rhombohedral Zn4CdSeTe4 (space group #160), (10-10)-plane biaxial strain: +1.2% / Stillinger-Weber (force field) / mean atomic volume: 29 Å^3/atom